Simulation summary

Calculations on monoclinic AgAuGeSe3 (Cc) (temperature: 600, bands: hse06, carriers: electrons, doping: 19) with perturbation theory (r²SCAN) yield an electronic relative permittivity εel provided to AMSET of 8.1.